Simulation summary

With harmonic transition-state theory on RPBE//rev-vdW-DF2, we obtain for the reaction Ru(dmpd)2* → Ru(CH3C(CH2)CHC(CH2)CH2)(dmpd)* + H* on Ru(10-15) precovered with 5.9 O per nm² (1.69 nm² cell, dmpd: 2,4-dimethylpentadienyl) (remark: the layer rearranges into a higher form than its reference, and a lower one may exist; the search may have missed a lower arrangement of the layer; may be too fast, as any rise to the separated fragments isn't counted) a log10 of the reaction probability per collision from the gas (300 °C, if the layer doesn't block it) of -18.5. With harmonic transition-state theory on r2SCAN+rVV10//rev-vdW-DF2, we obtain for N2H4* dissociation to 2 NH2* on the Rh(111) surface covered with 3.0 PF3 per nm² (in-plane cell area 1.01 nm²) (remark: the same calculation in rev-vdW-DF2 missed its lab check on clean surfaces' barriers; any barrier to entering the layer is left out; the slab's lower magnetic state isn't used) a log10 of the reaction probability per collision from the gas (300 °C, if the layer doesn't block it) of 0.0. Calculations on the reaction Ir(MeCp)(cod)* → Ir(cyclo[CCH2CH2CHCHCH2CH2CH])(MeCp)* + H* on Ir(211) precovered with 7.7 O per nm² (1.82 nm² cell, cod: 1,5-cyclooctadiene) with harmonic transition-state theory on optB88-vdW//rev-vdW-DF2 (remark: the same calculation in rev-vdW-DF2 missed its lab check on clean surfaces' barriers; may be too fast, as any rise to the separated fragments isn't counted) yield a log10 of the reaction probability per collision from the gas (300 °C, if the layer doesn't block it) of -7.0. With harmonic transition-state theory on rev-vdW-DF2, we obtain for *(CH3)3CNH2 → *(CH3)3CNH + *H on Mo(110) predosed with iodine to 5.3 atoms nm⁻² (in-plane cell area 1.12 nm²) (remark: this method missed its lab check on clean surfaces' barriers; the layer rearranges into a higher form than its reference, and a lower one may exist; any barrier to entering the layer is left out; may be too fast, as any rise to the separated fragments isn't counted) a log10 of the reaction probability per collision from the gas (300 °C, if the layer doesn't block it) of -6.1.